Calculated properties

clean Ir(111), ordered monolayer of the sulfonic acid C12H26O3S (R-SO3H → RSO3* + ½ H2, R = dodecyl), areal density 4.49 nm⁻², 2-molecule supercell / rev-vdW-DF2 (remark: not checked against measurements) / work function of the unfunctionalized surface 5.78 eV